formula; symmetry; case; functional; theoretical band gap [eV]
Au2HfCl2Br4; C2/m; -; rSCAN; 1.68
Zn2AlBiO6; R3; -3% (11-20) biaxial strain, out-of-plane dimension fixed; PBE0; 3.36